Computed values

| Compound | Symmetry | System | Theory | Remark | Result |
|---|---|---|---|---|---|
| Ca$_{23}$Ge$_{4}$AsO$_{32}$ | P1, no. 1 | - | HSE | - | formation energy per atom -2.66 eV/atom |
| MnCoGe$_{4}$ | I4/m, no. 87 | (102) surface plane | r²SCAN | - | surface energy σ 0.80 J/m2 |
| Ga$_{2}$SnTe | I-42d, no. 122 | - | HSE06 with spin-orbit coupling | - | calculated band gap 0.50 eV |
| Y3CuO6 | Ia-3 | - | r²SCAN | - | V/N 13.7 Å^3/atom |
| Cu6ZnAl3 | P21/m | (001) surface | r²SCAN | - | surface energy σ 1.43 J/m2 |
| CuGa$_{2}$O$_{4}$ (copper(II) gallate) | I4$_{1}$/amd, no. 141 | (110) surface plane | r²SCAN+rVV10 | may be polar | surface energy σ 1.53 J/m2 |
| PrAuSb$_{2}$ | P4/nmm, no. 129 | (101) surface plane | r²SCAN+rVV10 | - | surface energy σ 0.93 J/m2 |
| LaPt$_{2}$Al | Pnma, no. 62 | - | r²SCAN | - | bulk elastic modulus 112 GPa |
| KTbS2 | R-3m | - | r²SCAN, averaged at 300 K, over all directions | - | mean hole effective mass m$_{h}$* 0.85 m0 |
| NaBiGeTe$_{3}$ | P3m1, no. 156 | - | r²SCAN+rVV10 | - | bulk elastic modulus 36 GPa |
| RbSbSe$_{2}$ | P-1, no. 2 | - | r²SCAN | - | electronic part of the relative permittivity at the r²SCAN level 6.09 |
| Zn$_{2}$VN$_{3}$ | Cmc2$_{1}$, no. 36 | - | HSE | - | N$_{v}$*K* (electrons, HSE06) 1; HSE06 conduction-band effective mass in the light-mass direction 0.61 m0; largest principal electron effective mass (HSE06) 1.00 m0; smallest HSE06 direct gap between the first and second conduction bands near the band edge 0.56 eV; assured Fermi surface complexity factor for electrons from HSE06 1; assured electron density-of-states effective mass (HSE06) 0.81 m0 |
| Al$_{12}$Si | Im-3, no. 204 | (310) surface plane | r²SCAN | - | Cl adsorption energy (r2SCAN) -1.607 eV |
| Sc$_{18}$WMo$_{2}$O$_{36}$ | P-3, no. 147 | (0001) surface plane | r²SCAN | - | surface energy σ 0.84 J/m2 |
| stannite-type SnHgCu<sub>2</sub>Te<sub>4</sub> | - | - | r²SCAN+rVV10 | - | elongation of the Wulff shape 1; Wulff shape flatness 1.09; area fraction of the dominant facet family in the Wulff shape 31 %; weighted surface energy γ̄ (Wulff shape) 0.459 J/m2; E$_{form}$ (5 nm NP) -0.058 eV/atom; equilibrium crystal shape (ECS) sphericity Ψ 0.96 |
| ReMnIr$_{6}$ | P4/mmm, no. 123 | - | r²SCAN | - | root-mean-square Fermi speed ⟨v_F²⟩^(1/2) 4.76 10⁵ m/s; a-axis plasma frequency 5.86 eV; plasma frequency along the b axis 5.86 eV; plasma frequency along the c axis 3.13 eV |